DFT results

Task: estimate the PET-OMat-S (machine-learned potential) result for rhombohedral FeNi$_{3}$PdZr (R3m, No. 160) (remark: doubtful: the cell and its end members may not have kept one structure).
Answer: mixing energy relative to ZrFeNi$_{4}$ and ZrFePd$_{4}$ in the F-43m structure 6.809 meV per atom

Task: estimate the DFT-r2SCAN result for rhombohedral FeNiPd$_{3}$Zr (R3m, No. 160) (remark: doubtful: the cell and its end members may not have kept one structure).
Answer: mixing energy relative to ZrFeNi$_{4}$ and ZrFePd$_{4}$ in the F-43m structure -14.82 meV per atom